{"formula": "(101) surface of α-cristobalite SiO2 with a single-silanol density of 4.9 nm⁻²", "case": "Mo atom (in a molecule with no bond to the surface; bonded to 4 N) of intact adsorbed Mo(NMe2)4, coverage 0.61 × 10¹⁴ cm⁻²", "xc": "HSE06 ΔSCF on r2SCAN+rVV10 geometries", "remark": "not checked against measurements; less sure for a transition metal in a compound", "core-level Mo 3d5/2 binding-energy shift (relative to Mo bonded to 4 N in gaseous Mo(NMe2)4) [eV]": 0.22}
{"formula": "baddeleyite-type hafnium dioxide", "case": "pair made of lanthanum incorporated on the hafnium sublattice and silicon incorporated on the hafnium sublattice (La_Hf–Si_Hf), charge 0, spin 1/2, about C1 symmetry, nucleus: Hf with 7 O at 2.04 to 2.23 Å, 2.17 Å from the atom with the most spin", "xc": "r2SCAN on HSE06 geometries", "remark": "a lower, rearranged state exists; the isotropic part lacks core polarization", "Hf-177 isotropic HFCC [MHz]": -10.3, "axial part (A∥ − A_iso)/2 of the ¹⁷⁷Hf hyperfine tensor [MHz]": -0.52}
{"formula": "lone Ru adatom at an A step (square microfacet) of Ru(0001), with W at every third step-edge site", "xc": "transition-state theory on RPBE with PBEsol's prefactor", "remark": "the same calculation in r2SCAN+rVV10 missed its lab check on barriers; the added element's arrangement is assumed", "hopping rate per path along the step edge, at its foot, at 25 °C [s⁻¹]": 5.9e-09, "hopping rate per path along the step edge, at its foot, at 100 °C [s⁻¹]": 9.7e-05, "hopping rate per path along the step edge, at its foot, at 250 °C [s⁻¹]": 6.2, "hopping rate per path along the step edge, at its foot, at 400 °C [s⁻¹]": 2900}
{"formula": "bare hexagonal La2O3(0001)", "case": "ordered monolayer of the carboxylic acid C13H26O2 (R-COOH → RCOO* + H*, R = dodecyl, H* on a surface anion)", "xc": "BEEF-vdW on rev-vdW-DF2 geometries", "remark": "not checked against measurements; a small difference, which magnifies errors; at one density or more, includes a rearrangement of the surface", "reaction energy ΔEr per molecule inserted into the monolayer (from 2.99 to 3.74 molecules/nm², negative if downhill) [eV]": -2.1, "reaction energy ΔEr per molecule inserted into the monolayer (from 3.74 to 4.99 molecules/nm², negative if downhill) [eV]": 1.1}
{"formula": "CH2CH2I adsorbed on Mo(110) precovered with 1.1 PhMe per nm²", "case": "surface cell area 1.75 nm²", "xc": "optB88-vdW//rev-vdW-DF2", "remark": "the same calculation in rev-vdW-DF2 missed its lab check on clean surfaces; an adsorbed state may be short-lived", "formation energy relative to CH4(g), HI(g) and H2(g) [eV]": 0.76}
{"formula": "In-Ga-Zn oxide (amorphous, 3:2:1 metal atomic ratio)", "case": "Ga atom (bonded to 4 O; 3.48 Å from the defect) at an O vacancy holding one H (charge -1; as H on metal; the missing O was bonded to 1 In, 2 Ga and 1 Zn; nearest metals Ga at 1.8 Å, Ga at 2.2 Å, In at 2.5 Å, Ga at 3.0 Å and Zn at 3.2 Å)", "xc": "DFT (r2SCAN)", "remark": "not checked against measurements; a learned potential made the glass; it may ionize in a larger cell; metals trap two of the electrons, and in HSE06 such forms are almost never as stable as charge +1; includes a lasting rearrangement of the glass; without the cell's charged background, about 0.2 eV higher per unit of positive charge; with the core hole its sign may differ", "initial-state ΔBE(Ga 1s) vs. the Ga mean in the defect-free film [eV]": -0.17, "initial-state contribution to the Ga 1s binding energy shift, referenced to the same atom with no defect present [eV]": -0.09}
{"formula": "trisilicon tetranitride", "sg": "P31c, no. 159", "case": "α-Si3N4-type, (0001)[-12-10] shear, other stresses relaxed", "xc": "DFT (r2SCAN)", "remark": "the indices depend on the axes' setting, which may be turned 180° about c from the usual one", "strain perpendicular to the slip plane at a shear strain of 21% [%]": -1.4, "strain perpendicular to the slip plane at a shear strain of 24.5% [%]": -2.0, "strain perpendicular to the slip plane at a shear strain of 28% [%]": -2.8, "strain perpendicular to the slip plane at a shear strain of 29.8% [%]": -3.3, "strain perpendicular to the slip plane at a shear strain of 30.6% [%]": -3.8}
{"formula": "alpha-Al2O3", "sg": "R-3c", "case": "C on O's site next to a vacancy of O, net spin 0 μB at charge +2 and 1 μB at charge +1, in a metastable form at charge +2", "xc": "HISS", "remark": "this method missed its lab check", "trap level Et − Ev (1+/2+) [eV]": 3.17, "trap depth Ec − Et (1+/2+) [eV]": 6.28}
{"formula": "bare ZnS(110) (zinc-blende phase)", "case": "etch step *SH + *SH → *S + H2S(g) (H2S forming from SH and a neighbouring SH; once the site has reacted with 2 HF), 1.22 nm² surface cell", "xc": "HSE06-D3(BJ)//r2SCAN+rVV10", "remark": "not checked against measurements; a higher saddle may lie on the way; a lower path may exist; the initial surface may have a lower form; the saddle covers only a later part of the step; the saddle covers only part of the step; the saddle may be that of another motion", "reverse activation barrier relative to the adsorbed products [eV]": 1.91}
{"formula": "ordered Hf0.5Zr0.5O2", "sg": "Pc, no. 7", "case": "gold incorporated on the hafnium sublattice (Au_Hf), polar orthorhombic phase, Hf and Zr in alternate (001) planes, charge 0, spin 1/2, about C1 symmetry, nucleus: Zr with 7 O at 2.02 to 2.26 Å, 2.13 Å from the atom with the most spin", "xc": "DD-PBE0 on HSE06 geometries", "site spin magnetisation (Voronoi-cell integration) [electrons]": -0.006}
{"formula": "the aqueous oxidation of the In-As bond of In(OH)2(H2O)-AsH2 (a cluster model of InAs) by H2O2", "case": "1 further explicit water, etchant at 1 mol/L, multistep oxidation", "xc": "LC-ωPBE-D3(BJ)/SMD//B3LYP-D4", "remark": "this method missed its lab check; the change with temperature is unreliable; the metal has fewer neighbors than in many solids, so may react far more easily than its film; the metal may hold too few waters; ωB97M-V's barriers on metals are below measured ones", "common logarithm of the transition-state theory (TST) rate per bond per second in 1 molar etchant at 80 °C": -8.5}
{"formula": "wurtzite zinc monoxide", "case": "pair made of silver incorporated on the zinc sublattice and the lithium interstitial (Ag_Zn–Li_i), charge 0, atom: O with 3 Zn at 1.92 to 1.94 Å and 1 Ag at 2.16 Å, 2.2 Å from the defect", "xc": "PBEsol ΔSCF on r2SCAN geometries", "remark": "such values missed their lab check", "O 1s BE shift vs. pristine crystal [eV]": -0.49}
{"formula": "In-Ga-Zn oxide (amorphous, 2:3:1 metal atomic ratio)", "case": "O atom (bonded to 1 In, 2 Ga and 1 Zn; 3.27 Å from the defect) at interstitial H (charge -1; as a hydroxyl; nearest metals Zn at 2.2 Å, In at 2.4 Å, In at 2.6 Å, In at 2.8 Å and Ga at 3.3 Å)", "xc": "HSE06 on r2SCAN geometries", "remark": "such values missed their lab check; a learned potential made the glass; metals trap two of the electrons, and in HSE06 such forms are almost never as stable as charge +1", "¹⁷O C_Q [MHz]": 4.37}
{"formula": "SiH3 adsorbed on the silicon-terminated (112) face of tetragonal MoSi2 already covered with 6.5 bromine atoms per square nanometer", "case": "surface cell area 1.24 nm²", "xc": "rev-vdW-DF2", "remark": "the surface itself rearranges; the layer rearranges into a higher form than its reference, and a lower one may exist; the layer has a lower arrangement that the search missed", "minimum Si(ads)-Si(surf) bond distance [Å]": 2.36, "longest Si-H bond length in the adsorbate [Å]": 1.50}
{"formula": "Pd2Si", "sg": "P-62m", "case": "Fe2P-type structure, in tension along [0001], other stresses relaxed", "xc": "DFT (r2SCAN)", "minimum phonon frequency over q-points commensurate with a small supercell at a tensile strain of 10% (excluding acoustic modes at Γ, imaginary given as negative) [THz]": 1.00}
{"formula": "In-Ga-Zn oxide (amorphous, 1:2:1 metal atomic ratio)", "case": "O atom (bonded to 2 Ga and 2 Zn; 3.15 Å from the defect) at an O vacancy holding one H (charge -1; as H on metal; the missing O was bonded to 1 In, 1 Ga and 1 Zn; nearest metals Ga at 1.6 Å, Zn at 1.7 Å, In at 2.5 Å, Zn at 3.2 Å and Ga at 3.2 Å)", "xc": "DFT (r2SCAN)", "remark": "not checked against measurements; a learned potential made the glass; metals trap two of the electrons, and in HSE06 such forms are almost never as stable as charge +1; without the cell's charged background, about 0.2 eV higher per unit of positive charge; with the core hole its sign may differ", "initial-state ΔBE(O 1s) vs. the O mean in the defect-free film [eV]": 0.07, "initial-state contribution to the O 1s binding energy shift, referenced to the same atom with no defect present [eV]": -0.47}
{"formula": "bilayer of H-MoSTe (S-Mo-Te from the bottom) sliding from AbA BaB to AbA CbC stacking", "case": "sites labeled bottom to top, uppercase for anions and lowercase for cations", "xc": "DFT (LDA)", "remark": "not checked against measurements; rough, as the gap is nearly or fully closed; the LDA lacks long-range dispersion", "binding energy between AbA BaB-stacked layers [meV/Å²]": 15.58}
{"formula": "EtCp-covered Rh(211) surface (1.7 ligands/nm²) with one O adatom added", "case": "surface cell area 1.78 nm²", "xc": "RPBE//rev-vdW-DF2", "remark": "the same calculation in rev-vdW-DF2 missed its lab check on clean surfaces", "E_f (vs. H2O(g), H2(g)) [eV]": 0.18}
{"formula": "the reaction SiCl2I2* → SiCl2I* + I* on Si/Ti-terminated Ti5Si3(0001)", "xc": "rev-vdW-DF2", "remark": "this method missed its lab check; the program warned about an electronic state; it probably has a faster way to split; a reactant or product has no intact minimum", "apparent activation energy relative to the gas-phase reactant [eV]": -2.91}
{"formula": "AlN(0001) with adsorbed H", "case": "reaction InCH3(g) + H* → InH(CH3)* (insertion in a surface bond) at a surface Al atom, three out of four top-layer atoms carry H, 1.00 nm² simulation cell", "xc": "transition-state theory on ωB97M-V//r2SCAN+rVV10", "remark": "not checked against measurements; a lower path may exist", "log10(rate/s⁻¹) per free site from the gas at 1 Torr, 1350 °C": 4.3, "log10(rate/s⁻¹) per free site from the gas at 1 Torr, 1600 °C": 4.1, "lg(k/s⁻¹), adsorbed state → TS, at 1100 °C": 6.2, "lg(k/s⁻¹), adsorbed state → TS, at 1350 °C": 7.2, "lg(k/s⁻¹), adsorbed state → TS, at 1600 °C": 8.0}
{"formula": "near-interface interstitial H atom in the HfO2-on-GaAs(110) stack", "case": "5.4 Å into the amorphous HfO2 from interface 1, the upper (110) face of GaAs against HfO2, bonded to 1 O at charge +1, bonded to 2 Hf at charge -1, Fermi level at the VBM of GaAs, against H2 molecules", "xc": "hybrid DFT (HSE06)", "remark": "one site in one model; the H stays a proton, with its electrons on the stack's own atoms; not checked against measurements", "formation energy (q = 0) [eV]": 2.05}
{"formula": "alpha-germanium", "case": "nitrogen-vacancy complex (N_Ge–v_Ge), at the measured lattice, charge -1, atom: Ge with 1 N at 1.95 Å and 3 Ge at 2.47 to 2.53 Å, 2.0 Å from the defect", "xc": "HSE06 ΔSCF on r2SCAN geometries", "remark": "such values missed their lab check; the ground state's spin is unsure; one k-point can split like atoms by about 0.3 eV", "Ge 2p BE shift vs. pristine crystal [eV]": 0.29}
{"formula": "4H-SiC", "sg": "P63mc", "case": "interstitial Ru, 4H polytype, charge -1, spin 1/2, about C1 symmetry", "xc": "hybrid DFT (HSE06)", "total carbon spin population [electrons]": 0.47, "total ruthenium spin population [electrons]": 0.35, "total silicon spin population [electrons]": 0.17}
{"formula": "added hydrogen atom in amorphous W4N", "case": "in one simulation cell, at the highest saddle point of the most favorable long-range diffusion path, 1.76, 1.77 and 1.79 Å from neighboring W atoms, excluding zero-point energy", "xc": "PBEsol on rescaled r2SCAN geometries", "remark": "not checked against measurements; for H in metallic glasses such barriers are mostly above the measured ones; a learned potential made the glass", "activation energy for permeation per atom relative to H2 gas [eV]": 0.69, "diffusion energy barrier [eV]": 1.07}
{"formula": "Ga on Si's site near the interface of SiO2 on the polar faces of Al0.25Ga0.75N", "case": "2.3 Å into the amorphous SiO2 from interface 1, the metal face, (0001), of Al0.25Ga0.75N against SiO2, at a site bonded to 4 O", "xc": "TASK", "remark": "one site in one model; one charge is only metastable; includes a wider rearrangement of the stack; involves a charge at which the stack's own anions bond to each other; not converged with the cell's size; the same calculation in HSE06 missed its lab check", "+1/0 trap level above the Al0.25Ga0.75N valence band edge [eV]": -0.30}
{"formula": "Si2N2O", "sg": "Cmc21", "case": "Sc on Si's site, net spin 2 μB at charge +1 and 1 μB at charge 0", "xc": "HSE06 + one-dimensional multiphonon theory", "remark": "from an extrapolated curve; such values missed their lab check badly, and real capture can be far faster", "direct NMP hole capture cross section, 300 K, charge state 0 [cm²]": 2.5e-16, "direct NMP hole capture cross section, 150 K, charge state 0 [cm²]": 8.2e-17, "direct NMP hole capture cross section, 450 K, charge state 0 [cm²]": 6.1e-16, "hole capture coefficient Cp at 300 K by direct multiphonon capture, initial charge state 0 [cm³/s]": 1.9e-09, "activation energy of the hole capture cross section near 300 K for charge state 0 [eV]": 0.06}
{"formula": "reaction AlH3(N(CH3)3)* → AlH2(N(CH3)3)* + H* on Al/Rh-terminated RhAl(110) precovered with 11.9 F per nm²", "case": "surface cell area 1.01 nm²", "xc": "rev-vdW-DF2", "remark": "this method missed its lab check on clean surfaces' barriers; the layer has a lower arrangement that the search missed; the saddle has no imaginary mode on a rigid slab; the surface itself rearranges; counts from the reactant's rearranged layer; may include a further rebuilding of the surface; any barrier to entering the layer is left out; the saddle is mainly another motion than the bond's breaking", "apparent activation energy relative to the gas-phase reactant [eV]": -4.03}
{"formula": "zinc-blende InAs", "sg": "F-43m", "case": "Ni on In's site, neutral, 3 unpaired electrons, 1e20 defects/cm³, 300 K, relaxation-time approximation", "xc": "r2SCAN + T-matrix and Boltzmann transport", "remark": "this method missed its lab check; leaves out scattering by the defect's spin or reorientation; the change in the bonds probably reaches beyond the atoms calculated; the host's gap nearly or wholly closes in this functional", "frequency below which phonons contribute 50% of κL [THz]": 0.98, "cutoff phonon mean free path for 50% accumulation of κ_lat [nm]": 400}
{"formula": "tantalum(IV) carbide", "sg": "Fm-3m, no. 225", "case": "He trapped at a vacancy of Ta", "xc": "r2SCAN+rVV10 on rescaled r2SCAN geometries", "remark": "not checked against measurements", "log₁₀ cv for 50% He trapping at 100 °C (cv in vacancies per host atom)": -68.3, "log₁₀ cv for 50% He trapping at 400 °C (cv in vacancies per host atom)": -38.0, "log₁₀ cv for 50% He trapping at 800 °C (cv in vacancies per host atom)": -23.9}
{"formula": "indium gallium zinc oxide", "sg": "P2/m, no. 10", "case": "pair made of lithium incorporated on the zinc sublattice and tungsten incorporated on the indium sublattice (Li_Zn–W_In), Ga and Zn ordered in rows, charge 0, spin 1, on the In site with 6 O at a mean 2.19 Å, about C1 symmetry, nucleus: O with 1 W at 1.98 Å, 1 Li at 2.05 Å and 2 In at 2.17 to 2.21 Å, 1.98 Å from the atom with the most spin", "xc": "hybrid DFT (HSE06)", "remark": "sensitive to the k-mesh", "oxygen-17 hyperfine interaction tensor eigenvalue closest to zero [MHz]": 0.68, "¹⁷O principal hyperfine coupling constant (middle by magnitude) [MHz]": 2.49, "oxygen-17 hyperfine interaction tensor eigenvalue farthest from zero [MHz]": -9.70, "core contribution to the ¹⁷O Fermi contact term [MHz]": 0.75}
{"formula": "uncovered MgO(100) substrate", "case": "one impact of a neutral 50 eV Ar atom, incidence angle 0°, b = 0.62 Å from the top O and b = 1.48 Å from the top Mg, T_slab = 0 K, depth below the uppermost host atom, negative above", "xc": "r2SCAN molecular dynamics", "remark": "one trajectory, not a mean", "distance between the projectile and the closest atom at time 24.6 fs [Å]": 1.64, "distance between the projectile and the closest atom at time 33.9 fs [Å]": 2.11, "distance between the projectile and the closest atom at time 88.4 fs [Å]": 2.43, "distance between the projectile and the closest atom at time 148.2 fs [Å]": 2.40, "distance between the projectile and the closest atom at time 192.1 fs [Å]": 2.95, "distance between the projectile and the closest atom at time 264.1 fs [Å]": 4.28}
{"formula": "polar orthorhombic (Pca21) ZrO2 with Ba on 3.12% of the cation sites and Nb on 6.25% of the cation sites", "case": "stress-free, one quasi-random Zr29Nb2BaO64 cell", "xc": "r2SCAN+rVV10", "⟨δ_polar⟩ of the anions from fluorite sites [Å]": 0.292}